RPBE//rev-vdW-DF2 gives HCOOH* dissociation to COOH* and H* on the Rh(211) surface with 1.7 preadsorbed EtCp ligands per nm² (lateral cell area: 1.78 nm²) (remark: any barrier to entering the layer is left out) an energy of the transition state relative to the gas-phase reactant of -0.06 eV. RPBE//rev-vdW-DF2 predicts that HCHO* → HCO* + H* on Mo(110) already carrying 3.6 × 10¹⁴ PF3/cm² (lateral cell area: 1.12 nm²) (remark: any barrier to entering the layer is left out) has an energy of the transition state relative to the gas-phase reactant of -1.27 eV. rev-vdW-DF2 gives the CH3CH2I* → CH3CHI* + H* step on an Ir(111) slab with 2.5 Me-amd per nm² already adsorbed (1.61 nm² cell, Me-amd: N,N'-dimethylacetamidinate) (remark: this method missed its lab check on clean surfaces' barriers; any barrier to entering the layer is left out) an energy of the transition state relative to the gas-phase reactant of 0.30 eV. RPBE//rev-vdW-DF2 gives HCOOH* dissociation to HCOO* + H* on O/Ru(0001) with 5.9 O atoms/nm² (lateral cell area: 1.02 nm²) (remark: any barrier to entering the layer is left out) an energy of the transition state relative to the gas-phase reactant of 0.38 eV. RPBE//rev-vdW-DF2 gives dissociation of adsorbed SiH3CH3 into adsorbed CH3 and SiH3 on the Si-terminated (111) surface of C54 TiSi2 carrying 8.8 Br atoms per nm² (lateral cell area: 1.36 nm²) (remark: the layer has a lower arrangement that the search missed; the surface itself rearranges; the search may have missed a lower arrangement of the layer; may include a further rebuilding of the surface; the layer is metastable; only an estimate, as no saddle converged) an energy of the transition state relative to the gas-phase reactant of 3.38 eV. optB88-vdW//rev-vdW-DF2 predicts that the dissociation of adsorbed SiBr3N(CH3)2 into adsorbed SiBr2N(CH3)2 and Br on Mo/Si-terminated tetragonal MoSi2(110) (remark: the same calculation in rev-vdW-DF2 missed its lab check; further bonds break past the saddle) has an energy of the transition state relative to the gas-phase reactant of -2.18 eV.